Computed values

Formula	Space group	System	Method	Remark	Result
gaseous SiI2	-	name: diiodosilylene	binary-encounter-Bethe (BEB) theory on G0W0 levels//ωB97X-D3(BJ)	not checked against measurements	electron energy at the ionization cross section maximum 51 eV
hydroxylated m-HfO$_{2}$(001) with 7.6 bridging OH per nm²	-	reaction O-H* + O-Ta(NtBu)(NEt2)2* → (O)2Ta(NtBu)(NEt2)* + HNEt2 (later ligand exchange; following O-H* + Ta(NtBu)(NEt2)3 → O-Ta(NtBu)(NEt2)2* + HNEt2; the grafted Ta is bonded to two O and one OH of the surface), calculated in a cell of 1.06 square nanometers	HSE06-D3(BJ)//r²SCAN+rVV10	-	calculated pre-reaction bandgap of the thin slab with surface states included 4.33 eV; energy of the slab's highest occupied state with respect to vacuum prior to reaction -5.83 eV; E$_{LUMO}$ − E$_{vac}$ of the slab before reaction -1.50 eV; calculated electronic gap of the thin slab model with its surface states in the TS structure 4.13 eV; calculated final-state band gap E$_{g}$ of the thin slab (with surface states, without any gas-phase product) 4.00 eV; E$_{HOMO}$ (slab, vs. vacuum, after reaction, any gas product removed) -5.79 eV
GaN with dual cation substitution by Ca (8.33%) and Ti (8.33%) in the layered-hexagonal (h-BN-type) phase, layers held planar	-	ε$_{xx}$ = ε$_{yy}$ = -2% referred to the wurtzite phase's (0001) plane, one SQS realization, Ga$_{40}$Ca$_{4}$Ti$_{4}$N$_{48}$	DFT-r2SCAN	not checked against measurements	relative energy (wurtzite film = 0) 556.0 meV per formula unit
gas-phase formation of CH$_{3}$Si(CH$_{3}$)$_{2}$PH$_{2}$ and CH$_{4}$ from Si(CH$_{3}$)$_{4}$ and PH$_{3}$ by protonolysis	-	-	PW6B95-D3(BJ)//ωB97X-D3(BJ)	the same calculation in ωB97M-V missed its lab check on activation energies	activation enthalpy at 298 K relative to the separated reactants on the singlet surface 277.3 kJ/mol
diffusion of the pair of substitutional Ti and a vacancy on Al sites along the Σ3 (112)[1-10] symmetric tilt grain boundary in CsCl-type IrAl	-	-	RPBE	not checked against measurements	barrier height for diffusive migration along [1-10] 2.56 eV; barrier height for diffusive migration along [11-1] 3.35 eV; lowest-direction migration energy relative to bulk -0.72 eV; migration barrier in the easiest direction minus the bulk's, plus the segregation energy -0.65 eV
cubic Y$_{2}$O$_{3}$	Ia-3	Ca at the Y position (Ca$_\text{Y}$), charge 0, spin 1/2, on the Y site with 6 O at a mean 2.28 Å, about C1 symmetry, nucleus: O with 3 Y at 2.30 to 2.53 Å and 1 Ca at 2.52 Å, with the most spin	DFT-HSE06	a lower, rearranged state exists	smallest-magnitude principal value of the ¹⁷O hyperfine tensor 79.2 MHz; principal component of A(¹⁷O) with the second-largest magnitude 80.4 MHz; largest-magnitude principal value of the ¹⁷O hyperfine tensor -268 MHz; A$_{iso}$^core(¹⁷O) 98.7 MHz
wurtzite AlN	-	Ir at the Al position (Ir$_\text{Al}$), orientation-averaged, defect charge -1, spin moment 3 μ$_{B}$, concentration 1·10²⁰ cm⁻³, neglecting scattering by free electrons and holes	PBEsol (partly with r²SCAN force constants) + T-matrix and Boltzmann transport	the same calculation in r2SCAN missed its lab check on dopants that give free carriers; the defect's scattering is probably a little low; leaves out scattering by the defect's spin or reorientation	drop in κ$_{lat}$ at T = 300 K 67 %; defect contribution to the thermal resistivity at 300 K 6.6 m K/kW
zinc-blende GaAs	-	C at the As position neighboring an As vacancy (C$_\text{As}$–V$_\text{As}$), charge +1, spin 1/2, about Cs symmetry, nucleus: As with 4 Ga at 2.44 to 2.47 Å, 2.44 Å from the atom with the most spin	r²SCAN on HSE06 geometries	this charge is never the stable one	C$_{Q}$(⁷⁵As) 26.9 MHz; integrated spin magnetization in the atom's Voronoi volume 0.042 electrons
(101)-oriented alpha-cristobalite SiO$_{2}$ with 4.9 Q3 Si-OH surface sites per nm²	-	band of the O-H stretch of weakly hydrogen-bonded OH bonded to Si (the lower in wavenumber of 2 such; one mode per cell) at the reacting site before the step O-H* + Ru(EtCp)(dmpd) → O-Ru(dmpd)* + EtCpH (dmpd = 2,4-dimethylpentadienyl), cell covering 1.6 square nanometres	DFT-PBEsol	such values missed their lab check in r2SCAN+rVV10	harmonic vibrational wavenumber ν̃ 3493 cm^-1
InGaZnO$_{4}$	P2/m	N at the O position neighboring N at the O position (N$_\text{O}$–N$_\text{O}$), Ga and Zn ordered in rows, charge -1, spin 1/2, on the O site with 2 Ga and 2 Zn at a mean 2.03 Å and the O site with 2 Ga and 2 Zn at a mean 2.03 Å, about C1 symmetry, nucleus: O with 2 Ga at 1.87 to 2.19 Å and 2 Zn at 1.97 Å, 2.77 Å from the atom with the most spin	DD-PBE0 on HSE06 geometries	-	isotropic ¹⁷O HFCC -13.6 MHz; ¹⁷O anisotropic hfi parameter (A∥ − a)/2 -5.59 MHz; integrated spin magnetization in the atom's Voronoi volume 0.029 electrons
hafnon (HfSiO$_{4}$)	-	Al at the Si position neighboring Ti at the Hf position (Al$_\text{Si}$–Ti$_\text{Hf}$), charge +2, spin 3/2, about C1 symmetry, nucleus: O with 1 Si at 1.63 Å, 1 Hf at 2.27 Å and 1 Ti at 2.30 Å, 4.04 Å from the atom with the most spin	DFT-HSE06	-	integrated p spin density inside the atomic PAW sphere 0.301 electrons
pre-reaction complex of the gas-phase protolysis RhCl2I + HI → RhClI2 + HCl	-	S = 1	ωB97X-D3(BJ)	-	scissile Rh–Cl bond distance 2.25 angstrom; Mayer bond index of the Rh-Cl bond that the reaction cleaves 0.93; scissile H–I bond distance 1.61 angstrom; Mayer bond index of the H-I bond that the reaction cleaves 0.95; Rh–I separation for the bond created by the reaction 2.65 angstrom; Rh-I Mayer bond order (bond formed by the reaction) 0.54
transition state for the gas-phase protolysis reaction Ti(CH$_{3}$)Cl$_{3}$ + HI → TiCl$_{3}$I + CH$_{4}$	-	on the singlet potential energy surface	ωB97X-D3(BJ)	-	r_H–C (forming bond) 1.67 angstrom; Mayer bond index for the forming H-C bond 0.16
Si(100)-(2×1)-H phase with all dimers doubly occupied as H–Si–Si–H	-	band of the symmetric C-H stretch of CH3 bonded to O (3 modes per cell) at the reacting site after the step Si-H* + Hf(OMe)4 → Si-Hf(OMe)3* + MeOH, cell covering 1.2 square nanometres	rev-vdW-DF2	not checked against measurements; the product may have lower forms	infrared intensity per cell for polarization perpendicular to the surface 47 km/mol
gas-phase reaction of VOCl$_{3}$ with (CH$_{3}$)$_{3}$CNH$_{2}$ giving VO((CH$_{3}$)$_{3}$CNH)Cl$_{2}$ and HCl	-	-	PW6B95-D3(BJ)//ωB97X-D3(BJ)	the same calculation in ωB97M-V missed its lab check on transition metals' reaction enthalpies	enthalpy change of the reaction at 298 K -4.4 kJ/mol
Ag at the Σ5 (001) twist grain boundary in fcc Ir	-	one solute atom per 0.74 nm²	DFT-r2SCAN	not checked against measurements	free-surface segregation energy, ΔE$_{seg}$^FS, relative to substitutional solute in bulk Ir, for the lowest-energy site on either fracture surface (negative = segregation favored) -1.96 eV
gas-phase formation of Hf(CH$_{3}$CH$_{2}$O)I$_{3}$ and HI from HfI$_{4}$ and CH$_{3}$CH$_{2}$OH by protonolysis	-	-	ωB97X-D3(BJ)	-	entropy of activation at 298 K and 1 bar (singlet pathway, from separated reactants) -153.8 J/(mol K); ZPVE term in the enthalpy barrier for the singlet channel with respect to infinitely separated reactants -13.1 kJ/mol
interstitial H near the SiO$_{2}$/GaN(1-100) interface	-	site in a-SiO$_{2}$ at 3.5 Å from interface no. 2, bound to 1 O in the +1 state and to 1 Si in the -1 state	DFT-HSE06	one site in one model; a metastable level; this method missed its lab check	thermodynamic charge-state transition energy (0/-1) from the valence band top of GaN 1.40 eV; thermodynamic transition level (0/-1), energy below the conduction band edge of GaN 1.81 eV; 0/-1 trap level above the valence band edge of amorphous SiO$_{2}$ 2.56 eV; conduction band minimum of amorphous SiO$_{2}$ minus the (0/-1) charge transition level 4.91 eV
β-Ga2O3 (C2/m) with V on 8.33% of the Ga sites (3.2×10²¹ cm⁻³)	-	periodic array of neutral dopants, site beside 6 O, at the undoped r2SCAN lattice, no spin-orbit coupling	TASK on r²SCAN geometries	not checked against measurements	net magnetic moment per dopant 2 Bohr magnetons; local spin moment m_V 1.98 Bohr magnetons; spin magnetic moment on the atoms coordinating V -0.16 Bohr magnetons
adsorbed H atom on the Si-terminated (111) surface of CoSi$_{2}$ carrying 6.1 preadsorbed Si per nm²	-	1.49 nm² of surface per periodic cell	rev-vdW-DF2	the surface itself rearranges	q$_{Bader}$(ads) -0.62 e; adsorption-induced work function shift Δφ -0.16 eV; highest harmonic wavenumber of the adsorbate 2051 cm^-1
hydroxylated (111)-oriented slab of bixbyite In$_{2}$O$_{3}$ with 3.4 bridged OH groups per nm²	-	C atom (in C12H33HfN4; bonded to 3 H and N; C-N 1.46 Å; one of 3 alike) of reacted Hf(NEtMe)4 (turned into C12H33HfN4 (with H from the slab, on O)), at a coverage of 0.56/nm²	r²SCAN+rVV10	other products may be lower	smallest bond length d(C–H) 1.09 angstrom; maximum C–H bond length 1.10 angstrom; height h above the top non-H atom of the adsorbate-free slab 2.5 angstrom
the reaction Rh(Me-amd)(CO)2* → Rh(CH3NC(CH3)NCH2)(CO)2* + H* on Rh(111) precovered with 23.5 B per nm²	-	1.57 nm² cell, Me-amd: N,N'-dimethylacetamidinate	optB88-vdW//rev-vdW-DF2	the same calculation in rev-vdW-DF2 missed its lab check on clean surfaces' barriers; the surface itself rearranges; an adsorbed state may be short-lived; the layer has a lower arrangement that the search missed; the search may have missed a lower arrangement of the layer	activation barrier relative to the adsorbed reactant 0.45 eV
Al(dmap)(CH3) adsorbed on Al/Cu-terminated η2-CuAl(001) (axes b < c < a)	-	dmap: 1-dimethylamino-2-propoxide	rev-vdW-DF2	this method missed its lab check	formation energy E$_{f}$ with respect to solid aluminum and gaseous CH$_{4}$, H$_{2}$O, NH$_{3}$ and H$_{2}$ 2.10 eV
amorphous gallium zinc oxide with an atomic Ga:Zn ratio of 1:2	-	O atom (neighbours Ga at 1.89 Å (which has 3 O), Zn at 1.99 Å (4 O), Zn at 2.03 Å (5 O), Zn at 2.22 Å (4 O); 3.15 Å from the defect) at an O vacancy (charge +1; the missing O was bonded to 2 Ga and 1 Zn; nearest metals Zn at 1.4 Å, Ga at 2.1 Å, Ga at 2.5 Å, Ga at 2.7 Å and Ga at 3.3 Å)	DFT-r2SCAN	a learned potential made the glass; this form is never the stable one in HSE06	s-like net spin within the atom's PAW radius 0.006 electrons; p component of the local spin magnetization in the PAW sphere 0.074 electrons
SiO2 on Si(001) under 1.5% biaxial compression	-	Si atom (bonded to 4 O at 1.53 to 1.68 Å; 1.5 Å from the defect's centre; 4.0 Å into the amorphous SiO2 from the interface) at an O dangling bond (backed by one Si) (charge -1; 5.4 Å into the amorphous SiO2 from the interface) in a stack	PBEsol ΔSCF on HSE06 geometries	atoms' shifts narrowly missed their lab check; one small model of the interface; the frozen core made Si's shifts 12% too large in test molecules	change in the same atom's Si 2p binding energy on introducing the defect -2.61 eV; initial-state term of ΔE$_{B}$(Si 2p) relative to the same atom in the defect-free model -2.52 eV; core-hole screening contribution to the Si 2p shift with respect to the same atom in the absence of the defect -0.09 eV
clean Mo(110)	-	C atom (bonded to 3 H and C; one of 8 alike) of intact adsorbed Hf(OiPr)4, at a coverage of 0.65/nm²	PBEsol ΔSCF on r²SCAN+rVV10 geometries	not checked against measurements	core-level C 1s binding-energy shift (relative to C bonded to 3 H and C in gaseous Hf(OiPr)4, after adding the adsorbate-free surface's work function) -0.65 eV
monoclinic ZrO2	P21/c	N on O's site next to Sc on Zr's site, charge -1, spin 1/2, on the O site with 4 Zr at a mean 2.21 Å, about C1 symmetry, nucleus: Zr with 6 O at 2.09 to 2.25 Å and 1 N at 2.21 Å, 2.21 Å from the atom with the most spin	r²SCAN on HSE06 geometries	this charge is never the stable one; the isotropic part lacks core polarization; in a test radical the isotropic part was over 25% off the all-electron value	axial hyperfine parameter b of ⁹¹Zr (defined by A∥ = a + 2b) 0.76 MHz
amorphous gallium zinc oxide with an atomic Ga:Zn ratio of 5:1	-	O atom (bonded to 2 Ga and 1 Zn; 3.76 Å from the defect) at interstitial H (charge +1; as a hydroxyl; nearest metals Ga at 2.4 Å, Ga at 2.4 Å, Ga at 2.8 Å, Zn at 2.9 Å and Ga at 3.0 Å)	LAK on r²SCAN geometries	such values missed their lab check; a learned potential made the glass	C_Q (e²qQ/h) of ¹⁷O 5.75 MHz
amorphous indium gallium oxide with an atomic In:Ga ratio of 1:2	-	O atom (neighbours Ga at 1.88 Å (which has 5 O), Ga at 2.01 Å (6 O), In at 2.17 Å (6 O), In at 2.34 Å (6 O); 2.69 Å from the defect) at an O vacancy (charge +2; the missing O was bonded to 1 In and 2 Ga; nearest metals Ga at 2.1 Å, In at 2.1 Å, Ga at 2.2 Å, Ga at 2.6 Å and Ga at 3.4 Å)	DFT-r2SCAN	such values missed their lab check; a learned potential made the glass	C_Q (e²qQ/h) of ¹⁷O 0.49 MHz; asymmetry parameter η of the electric field gradient tensor 0.47
Co replacing Si at the (113) twin boundary in C54-phase TiSi$_{2}$	-	1 solute atom per 0.72 nm², axes chosen with a < b < c	DFT-PBEsol	not checked against measurements; the fracture surfaces are metastable; a lower, rearranged form isn't counted; may depend strongly on the coverage	free-surface minus interface segregation energy per solute atom (Rice-Wang, negative = embrittling), with the most stable site on either fracture surface 0.69 eV
Mo$_{2}$C	Pbcn	Rh at the Mo position (Rh$_\text{Mo}$)	PBEsol on r²SCAN geometries	not checked against measurements	defect formation energy of dissolved Rh, chemical potentials fixed by bulk Rh and bulk Mo 0.99 eV
amorphous multicomponent oxide with In, Ga and Zn cations in a mole ratio of 1:2:1	-	In atom (neighbours O at 2.08, 2.16, 2.21, 2.25 and 2.33 Å; nearest metal Zn at 2.99 Å; 2.83 Å from the defect) at interstitial H (charge +1; as a hydroxyl; nearest metals Ga at 2.5 Å, Zn at 2.5 Å, Zn at 2.6 Å, In at 2.8 Å and Ga at 3.0 Å)	r²SCAN ΔSCF	not checked against measurements; a learned potential made the glass; without the cell's charged background, about 0.2 eV higher per unit of positive charge	core-electron binding energy shift ΔCEBE of In 3d from the In mean in the defect-free film 0.99 eV